Simulation summary

With DFT (r2SCAN), we obtain for near-interfacial V_O in an amorphous SiO2/InGaZnO4 bilayer, both layers amorphous (1.5 Å into the amorphous SiO2 from interface 2) (remark: one site in one model; one charge is only metastable; includes a wider rearrangement of the stack; an unsure charge correction; the same calculation in HSE06 missed its lab check) a transition level above valence band of amorphous InGaZnO4 (+2/+1) of 4.33 eV. With HISS, we obtain for extra O atom at an interstitial site near the amorphous Al2O3/amorphous InGaZnO4 interface (0.5 Å into the amorphous InGaZnO4 from interface 2, bonded to 1 O + 1 Zn at charge +2, bonded to 1 Al + 2 In + 1 Zn at charge -2) (remark: one site in one model; a metastable level in HSE06; the glass itself may hold the carrier; not converged with the cell's size; its depth differs with its charge; the same calculation in HSE06 missed its lab check) a transition level above valence band of amorphous InGaZnO4 (0/-1) of 2.59 eV. With HISS, we obtain for extra O atom at an interstitial site near the amorphous HfO2/amorphous InGaZnO4 interface (0.7 Å into the amorphous InGaZnO4 from interface 2, bonded to 1 Hf + 1 In + 1 O at charge +1, bonded to 2 Hf + 1 In at charge -2) (remark: one site in one model; a metastable level in HSE06; the glass itself may hold the carrier; the defect moves or rebonds away from this site; the same calculation in HSE06 missed its lab check) a transition level above valence band of amorphous InGaZnO4 (-1/-2) of 2.59 eV.